Calculated properties

compound  space group  case  theory  remark  result
palladium silicide (10-10)/4H silicon carbide (10-10) interface  -  -  r2SCAN+rVV10 with HSE06 band edges  this method failed a lab check: a barrier's change between two metals on one substrate  Schottky barrier to the conduction band 1.75 eV; Schottky barrier to the valence band 1.39 eV
silver(001)/hafnium oxide (101) (tetragonal zirconia structure) stack  -  -  r2SCAN+rVV10  this method failed a lab check: a work of adhesion's change between two substrates  interface separation energy 0.730 J/m²; min(W_sep, 2γ_metal) 0.734 J/m²; Young–Dupré contact angle 116 degrees
red lead (110) deposited on scandium oxysulfide (0001)  -  -  r2SCAN+rVV10  -  work of separation per unit area 0.508 J/m²; shortest distance across the interface 2.27 Å; interface dipole -0.547 eV
Fm-3m NbC(100) on P21/c Ca3WO6(10-1)  -  -  r2SCAN+rVV10 with HSE06 band edges  this method failed a lab check: a barrier's change between two metals on one substrate  Schottky barrier to the conduction band 0.767 eV; Schottky barrier to the valence band 3.85 eV
Pm-3m MgAu(100) on C2/m Sc2Si2O7(110)  -  -  r2SCAN+rVV10  this method failed a lab check: work of separation  work of separation per unit area 1.10 J/m²
sodium pentasulfide (110) deposited on cubic strontium zirconate (110)  -  -  r2SCAN+rVV10  -  work of separation per unit area 0.566 J/m²; shortest distance across the interface 2.14 Å; interface dipole -0.925 eV
bismuth(0001)/hafnium oxide (100) (polar orthorhombic hafnia structure) stack  -  -  r2SCAN+rVV10  this method failed a lab check: a work of adhesion's change between two substrates  interface separation energy 0.410 J/m²; min(W_sep, 2γ_metal) 0.407 J/m²; Young–Dupré contact angle 72.0 degrees
double-layer Ta2NiSe6  -  -  r2SCAN+rVV10  -  normal stiffness per unit area 57.4 GPa/nm; ks 19.8 GPa/nm; gap between the layers' outermost nuclei 2.54 Å
AlxGa1−xN (x = 0.25)/AlxGa1−xN (x = 0.125) interface on a (10−10) GaN substrate  -  -  HSE06 with spin–orbit coupling  -  Ec(Al0.125Ga0.875N) - Ec(Al0.25Ga0.75N) -0.143 eV; computed band gap Eg of Al0.25Ga0.75N 3.62 eV; computed band gap Eg of Al0.125Ga0.875N 3.42 eV
rhodium contact on gallium antimonide (110)  -  -  r2SCAN with HSE06 band edges  this method failed a lab check: a barrier's change between two contacts on one III–V crystal; this method failed a lab check: a barrier's change between two nitrides or other such compounds on Si or Ge  Schottky barrier to the conduction band 0.436 eV; Schottky barrier to the valence band 0.101 eV
indium(I) bromide (010)/InGaAs2(100) [zincblende (110)] junction  -  -  r2SCAN+rVV10 with HSE06 band edges  -  Ev(InBr) - Ev(InGaAs2) -0.0568 eV; Ec(InBr) - Ec(InGaAs2) 0.690 eV
R-3m RbHoS2(10-14) on Pnma Ca2SiO4(010)  -  -  r2SCAN+rVV10  -  work of separation per unit area 0.922 J/m²; shortest distance across the interface 2.16 Å; interface dipole 0.688 eV
Fm-3m HfN(100) on Fm-3m Rb2TeCl6(100)  -  -  r2SCAN+rVV10 with HSE06 band edges  this method failed a lab check: a barrier's change between two metals on one substrate  Schottky barrier to the conduction band 1.36 eV; Schottky barrier to the valence band 1.72 eV
Fm-3m Pt(111) on Pm-3m CsAu(110)  -  -  r2SCAN+rVV10  this method failed a lab check: work of separation  work of separation per unit area 1.54 J/m²
Lu3Ca/amorphous hafnium silicate interface  -  -  r²SCAN  a learned potential made the glass  separated-electrode WF 2.74 eV; ideal work of separation with unrelaxed surfaces 2.86 J/m²
TbMg(111) deposited on La2Pd2O5(110)  -  -  r2SCAN+rVV10  -  shortest distance across the interface 1.99 Å
CuAl2-type iron distannide  -  -  r²SCAN  -  work of adhesion to the (001) face of MgO calculated with the r²SCAN meta-GGA 0.27 J/m²; interfacial excess energy per unit area in contact with MgO(001) at the r²SCAN level 1.72 J/m²; wetting ratio on MgO(001) (r2SCAN) 0.15
scandium nitride (100)/cubic carbon(100) junction  -  -  r2SCAN+rVV10 with HSE06 band edges  -  Ev(ScN) - Ev(C) 0.385 eV; Ec(ScN) - Ec(C) -4.00 eV
Si1−xGex (x = 0.71875)/germanium interface on a (001) Si substrate  -  -  HSE06 with spin–orbit coupling  -  Ec(Ge) - Ec(Si0.28125Ge0.71875) 0.133 eV; Ev(Si0.28125Ge0.71875) - Ev(Ge) -0.309 eV; computed band gap Eg of Si0.28125Ge0.71875 0.630 eV; computed band gap Eg of Ge 0.455 eV
Fd-3m LaRh2(110) on Pmc21 AlGaN2(100) [wurtzite (11-20)]  -  -  r2SCAN+rVV10  this method failed a lab check: work of separation  work of separation per unit area 2.35 J/m²
Mn3FeP4  #6  (210) surface  r²SCAN  -  surface energy γ 1.4 J/m²
ZnxCd1−xSe (x = 0.4375)/Cd0.25Mg0.75S0.625Se0.375 interface on a (001) Zn0.375Cd0.625Se substrate  -  -  HSE06 with spin–orbit coupling  -  Ec(Cd0.25Mg0.75S0.625Se0.375) - Ec(Zn0.4375Cd0.5625Se) 0.721 eV; Ev(Zn0.4375Cd0.5625Se) - Ev(Cd0.25Mg0.75S0.625Se0.375) 0.722 eV; computed band gap Eg of Zn0.4375Cd0.5625Se 1.67 eV; computed band gap Eg of Cd0.25Mg0.75S0.625Se0.375 3.11 eV
P21212 As2SO6(001) on Fm-3m GeTe(100)  -  -  r2SCAN+rVV10  -  work of separation per unit area 0.237 J/m²; shortest distance across the interface 3.16 Å; interface dipole -0.137 eV
CaCd(CO3)2  R-3  -  QSGW with the vertex  -  vertex-corrected QSGW band gap 7.83 eV; lowest direct QP bandgap (QSGW incl. vertex correction) 8.71 eV